First-principles data

1. iron pyrite (FeS₂), (001) slab, slab thickness = 5.3 Å: DFT (LDA) (remark: doubtful) VBM depth below vacuum 5.13 eV
2. chalcopyrite copper indium disulfide(110) surface (I-42d, tetragonal), slab thickness = 5.9 Å: PBE+D4 VBM depth below vacuum 5.18 eV [measured: CuInS2 (I-42d): ionisation energy 5.05 eV]
3. molybdomenite (lead(II) selenite), ultrathin sheet, 2-layer stack: DFT (r2SCAN) VBM depth below vacuum 6.10 eV
4. rhombohedral GeSb₂Se₄ (R3m, rhombohedral), ultrathin sheet, 1 layer thick: rev-vdW-DF2 (remark: doubtful) VBM depth below vacuum 5.84 eV
5. monoclinic RbBSe₃(001) surface (P2₁/c, monoclinic), slab thickness = 8.9 Å: HSE06@PBE VBM depth below vacuum 5.20 eV
6. orthorhombic Ca₃SnH₂(110) surface (Cmcm, orthorhombic), slab thickness = 20.7 Å: DFT-PBEsol VBM depth below vacuum 2.93 eV
7. Cu2InAlO4 (P-3m1), (11-20) surface, 6.2 Å film: DFT-PBE VBM depth below vacuum 4.75 eV
8. orthorhombic InGaAlAs₃(010) surface (Imm2, orthorhombic), slab thickness = 6.2 Å: r2SCAN+D3(BJ) VBM depth below vacuum 5.21 eV
9. ZrO2 (P42/nmc), (100) surface, 9.0 Å film: PBE0@PBE VBM depth below vacuum 6.66 eV
10. trigonal lanthanum yttriate (LaYO₃) (P3m1, trigonal), (11-20) slab, slab thickness = 3.8 Å: WC VBM depth below vacuum 4.28 eV
11. 2H-SiC (P63mc), (11-20) surface, 9.2 Å film, hydrogen-capped: DFT-PBEsol VBM depth below vacuum 5.07 eV
12. rutile SnO2 (P42/mnm), (100) surface, 4.8 Å film: hybrid DFT (HSE06) VBM depth below vacuum 9.21 eV [measured: SnO2 (P42/mnm): ionisation energy 8.6 eV]
13. rhombohedral MgS₂(11-20) surface (R-3m, rhombohedral), slab thickness = 9.8 Å: vdW-DF-cx VBM depth below vacuum 4.89 eV
14. rhombohedral ordered Mg₀.₈Cd₀.₂S(11-20) surface (R3m, rhombohedral), slab thickness = 6.1 Å: revTPSS VBM depth below vacuum 6.07 eV
15. α-quartz germanium oxide(0001) surface (P3₁21, trigonal), slab thickness = 5.8 Å: DFT (LDA) VBM depth below vacuum 8.49 eV
16. alpha-gallium(III) nitride(10-10) surface, slab thickness = 13.8 Å: DFT (LDA) VBM depth below vacuum 6.06 eV [measured: GaN (P63mc): ionisation energy 7.5 eV (p-type; sum of electron affinity and band gap)]
17. rhombohedral boron subphosphide (B₆P) (R-3m, rhombohedral), (0001) slab, slab thickness = 7.9 Å: DFT-PBE VBM depth below vacuum 5.53 eV
18. ScTaO4 (I-4m2), (100) surface, 5.9 Å film: DFT-PBE VBM depth below vacuum 6.33 eV
19. trigonal WSSe (P3m1, trigonal), ultrathin sheet, 4-layer stack: DFT (r2SCAN) (remark: doubtful) VBM depth below vacuum 4.63 eV
20. tetragonal In₂GaP₃(100) surface (I-4m2, tetragonal), slab thickness = 8.2 Å: PBE+D3 VBM depth below vacuum 5.13 eV
21. LaSO (Cmce), (110) surface, 5.4 Å film: DFT (r2SCAN) VBM depth below vacuum 4.17 eV
22. monoclinic ordered In₀.₅Ga₀.₅Se (Cm, monoclinic), ultrathin sheet, 3-layer stack: PBEsol+D3 VBM depth below vacuum 5.23 eV
23. trigonal H₂Cd₂O₂BrCl(11-20) surface (P3m1, trigonal), slab thickness = 3.7 Å: DFT-PBEsol VBM depth below vacuum 7.39 eV
24. rock-salt BaTe (Fm-3m), (110) surface, 4.9 Å film: DFT-PBEsol VBM depth below vacuum 4.44 eV [measured: BaTe (cubic, Fm-3m): ionisation energy 4.8 eV (298 K, photoelectric threshold)]